First-principles data

[DFT (LDA)] WMoGe2Si2 in #123, neutral Si-on-Mo antisite, 24-atom host supercell, chemical potentials taken from the elemental phases (remark: doubtful: it includes the strain energy of another functional's geometry): formation energy = 4.35 eV
[PET-OMat-S (machine-learned potential)] TaNb2Mo2Si10 in #69, neutral Nb-on-Mo antisite, 45-atom host supercell, chemical potentials taken from the elemental phases: formation energy = 0.14 eV